Computed values

| compound | space group | system | method | remark | result |
|---|---|---|---|---|---|
| Pb2SeTe (010) | Pmc21, No. 26 | 7.5 Å thick film | DFT-PBE | - | EA 2.65 eV |
| AlAuP2Pt10 | Pmmm, No. 47 | neutral antisite Au on the Pt sublattice (11-fold site), supercell of 28 atoms | PW91 | doubtful | D(E) averaged from about 0.4 eV below to about 0.4 eV above E_F 0.393 states/eV per atom |